When O vacancy with added F near the amorphous Al2O3/amorphous InGaZn4O7 interface (at a depth of 2.2 Å in amorphous InGaZn4O7 from interface 1) is calculated with HSE (remark: one site in one model; not checked against measurements), the binding energy (positive if bound) relative to interstitial F 7.0 Å into the amorphous InGaZn4O7, Fermi level at the CBM of amorphous InGaZn4O7 is 1.04 eV.